Calculated properties

Q: What does r²SCAN+D3(BJ) give for C3H20N4S10 (space group No. 42) (at 0.5 GPa)?
A: The volume per atom is 13 Å3/atom.

Task: estimate the PET-OMat-S (machine-learned potential) result for Hf2RuAl3 (space group No. 194) (+2.4% uniaxial strain along [11-20]).
Answer: volume per atom 17 Å3/atom

Task: estimate the GGA-PBEsol result for Mn4Ni5 (space group I4/m).
Answer: volume per atom 10 Å3/atom

Task: estimate the r²SCAN result for Rb2CuAuI6 (space group I4/mmm).
Answer: volume per atom 40 Å3/atom